According to r2SCAN, monoclinic ZnIr3 (C2/m) has a per-atom electron population of the occupied Ir(5d) states of 8.0, a mean energy of the filled iridium 5d states measured from the Fermi level of -3.54 eV, a per-atom electron population of the occupied Zn(3d) states of 10 and a mean energy of the filled zinc 3d states measured from the Fermi level of -7.45 eV.
At the r2SCAN+U level, Bi2NiOsO8 (P-1) shows a per-atom electron population of the occupied Bi(6s) states of 1.7, a mean energy of the filled bismuth 6s states measured from the Fermi level of -8.56 eV, a per-atom electron population of the occupied Bi(6p) states of 1.2, a mean energy of the filled bismuth 6p states measured from the Fermi level of -4.22 eV, a per-atom electron population of the occupied Ni(3d) states of 8.1 and a mean energy of the filled nickel 3d states measured from the Fermi level of -3.26 eV.
At the r2SCAN+U+rVV10 level, Co2PdBr6 (C2/c) shows a per-atom electron population of the occupied Co(3d) states of 7.3, a DOS-weighted average of E − E_VBM over occupied Co 3d states of -4.13 eV, a per-atom electron population of the occupied Pd(4d) states of 8.9, a DOS-weighted average of E − E_VBM over occupied Pd 4d states of -1.90 eV, a per-atom electron population of the occupied Br(4p) states of 5.4 and a DOS-weighted average of E − E_VBM over occupied Br 4p states of -2.68 eV.
According to r2SCAN+U, trigonal Pu2NaK3O9 (P-3m1) has a per-atom electron population of the occupied O(2p) states of 4.6 and a DOS-weighted average of E − E_VBM over occupied O 2p states of -1.98 eV.
At the r2SCAN level, MnP-type PtSi shows a per-atom electron population of the occupied Pt(5d) states of 8.9, a mean energy of the filled platinum 5d states measured from the Fermi level of -5.14 eV, a per-atom electron population of the occupied Si(3p) states of 2.7 and a mean energy of the filled silicon 3p states measured from the Fermi level of -5.33 eV.
At the r2SCAN level, monoclinic AlGa3Sc3 (C2/m) shows a per-atom electron population of the occupied Al(3p) states of 2.2 and a mean energy of the filled aluminum 3p states measured from the Fermi level of -3.61 eV.
At the r2SCAN+rVV10 level, orthorhombic KFr2H3 (Immm) shows a per-atom electron population of the occupied K(3p) states of 6.0, a DOS-weighted average of E − E_VBM over occupied K 3p states of -13.54 eV, a per-atom electron population of the occupied H(1s) states of 1.6 and a DOS-weighted average of E − E_VBM over occupied H 1s states of -0.69 eV.
At the r2SCAN level, NiZn2In (Cmcm) shows a per-atom electron population of the occupied In(5p) states of 2.8 and a mean energy of the filled indium 5p states measured from the Fermi level of -3.65 eV.